DFT results

Mn2O16Ta4Zn3 (P1)
functional: r2SCAN+U
gap slope with pressure: -20.7 meV/GPa
calculated gap slope with log volume: 2.47 eV
calculated least direct gap slope with log volume: 2.57 eV
log moment slope with log volume: 0.24
hydrostatic bulk modulus: 119 GPa

B24CLi2 (P-4n2)
functional: r2SCAN meta-GGA
absorption of a small sphere in water (400 to 700 nm): 9.8 μm²/μm³
absorption of a small sphere in water (700 to 1350 nm): 14 μm²/μm³

SrCu3Rh4O12 (Im-3)
functional: r2SCAN+U
states at the Fermi level: 0.36 per eV per atom

H4NO7V3 (P-1)
functional: r2SCAN+U+rVV10
formation energy: -1.76 eV per atom

FeCo6Zn (P-6m2)
functional: r2SCAN meta-GGA
magnetic moment: 1.65 μB per atom

Cu2La2Si3 (Cmcm)
functional: r2SCAN meta-GGA
states at the Fermi level per eV per atom of its element (La 5d): 0.27
states at the Fermi level per eV per atom of its element (La 4f): 0.054
states at the Fermi level per eV per atom of its element (Cu 3d): 0.052
states at the Fermi level per eV per atom of its element (Si 3p): 0.13

AgAsCuS4 (I-4)
functional: r2SCAN meta-GGA
field gradient Vzz (As): 0.41 ×10²¹ V/m²
field gradient's asymmetry (As): 0.00
quadrupole coupling size (As): 3.08 MHz
highest NQR line (As): 1.54 MHz
field gradient Vzz (S): 18.8 ×10²¹ V/m²
field gradient's asymmetry (S): 0.33

Ti2NiPtAl2 (P-6m2)
functional: r2SCAN meta-GGA
magnetic moment: 0.00 μB per atom

CdCu2GeS2Te2 (C2)
functional: r2SCAN meta-GGA
field gradient Vzz (Cu): -2.38 ×10²¹ V/m²
field gradient's asymmetry (Cu): 0.52
quadrupole coupling size (Cu): 12.7 MHz
highest NQR line (Cu): 6.61 MHz
field gradient Vzz (Cd): 3.37 ×10²¹ V/m²
field gradient's asymmetry (Cd): 0.32

Ag2F8SrZr (Pmmm)
functional: r2SCAN meta-GGA
elastic constant (C11): 135 GPa
elastic constant (C12): 51.1 GPa
elastic constant (C13): 56.1 GPa
elastic constant (C22): 103 GPa
elastic constant (C23): 46.6 GPa
elastic constant (C33): 116 GPa

ErIrGa (Pnma)
functional: r2SCAN meta-GGA
elastic constant (C44): 66.8 GPa
elastic constant (C55): 37.3 GPa
elastic constant (C66): 20.5 GPa

Zr2Ti2Co (C2/m)
functional: r2SCAN meta-GGA
elastic constant (C46): -3.2 GPa

RhRu2Sc3Sn3 (P-62m)
functional: r2SCAN meta-GGA
unscreened plasma energy of free electrons: 3.21 eV
least unscreened plasma energy over polarisations: 2.78 eV
lowest plasmon: 15.98 eV
sunlight absorbed by an opaque piece: 50 %
daylight through a 10 nm film: 24 %
width of hyperbolic range: 0.00 eV

LuRbSe2 (R-3m)
functional: r2SCAN+rVV10
quadrupole coupling size (Lu): 206 MHz
highest NQR line (Lu): 44.2 MHz
field gradient Vzz (Se): -0.69 ×10²¹ V/m²
field gradient's asymmetry (Se): 0.00

C12H17NS2 (P21)
functional: r2SCAN+rVV10
mean Bader charge (C): 0.01 e
mean Bader charge (H): 0.07 e
mean Bader charge (N): -1.13 e
mean Bader charge (S): -0.06 e

CuPSbSr2 (Cmc21)
functional: r2SCAN+rVV10
mean interband ε2 from 800 to 2500 nm: 5.9

Na2LiPdF6 (P21/c)
functional: r2SCAN meta-GGA
electron mass (at 9° from c): 16 m_e
electron mass (along b): 31 m_e

PtGeO4 (P2/m)
functional: r2SCAN meta-GGA
shear modulus: 116 GPa
Young's modulus: 302 GPa
Poisson ratio: 0.30
density: 9.08 g/cm³
hydrostatic bulk modulus: 243 GPa
universal anisotropy index: 3.7

GeNi8P2 (Immm)
functional: r2SCAN meta-GGA
unscreened plasma energy of free electrons: 3.30 eV
least unscreened plasma energy over polarisations: 2.80 eV
lowest plasmon: 20.14 eV
plasmonic quality −ε1/ε2 at 633 nm: 0.38
sunlight absorbed by an opaque piece: 39 %
daylight through a 10 nm film: 29 %

HfNiRhSn (F-43m)
functional: r2SCAN meta-GGA
interband ε2 (0.5 eV): 33
interband ε2 (0.75 eV): 25
interband ε2 (1 eV): 21
interband ε2 (1.25 eV): 19
interband ε2 (1.5 eV): 13
interband ε2 (2 eV): 16

Mn4O7 (P-1)
functional: r2SCAN+U
energy above hull: 36 meV/atom
density: 5.00 g/cm³

Rb3ZnB5O10 (P21/c)
functional: r2SCAN + spin-orbit coupling
valence spin splitting: 0.00 meV
valence spin splitting coefficient α: 0.00 eV Å
conduction spin splitting: 0.00 meV
conduction spin splitting coefficient α: 0.00 eV Å

sodium tetrathioantimonate (I-43m)
functional: r2SCAN meta-GGA
electrons per atom (filled shells, Sb 5s): 1.3
band centre from the valence band top (filled shells, Sb 5s): -10.38 eV
electrons per atom (filled shells, Sb 5p): 2.5
electrons per atom (filled shells, S 3p): 4.9
band centre from the valence band top (filled shells, S 3p): -1.63 eV

BrCaPYb (R3m)
functional: r2SCAN+rVV10
interband ε2 (0.5 eV): 9.7
interband ε2 (0.75 eV): 6.0
interband ε2 (1 eV): 4.7
interband ε2 (1.25 eV): 3.2
interband ε2 (1.5 eV): 1.7
interband ε2 (2 eV): 1.4